With DD-PBE0 on HSE06 geometries, we obtain for a substitutional Cl impurity (Cl_{Si}) in diamond cubic Si (Fd-3m, No. 227) (charge +2, spin 1/2, about C2v symmetry, nucleus: Si with 4 Si at 2.35 to 2.36 Å, 3.89 Å from the atom with the most spin, mean of 2 alike) a net spin within the atom's Voronoi cell of 0.005 electrons.